rock-salt zinc monoxide (Fm3̄m, cubic) / PBEsol+D3(BJ) / calculated band gap: 0.99 eV [lab value: ZnO (phase not stated): band gap = 3.37 eV (direct, bulk, approximate)]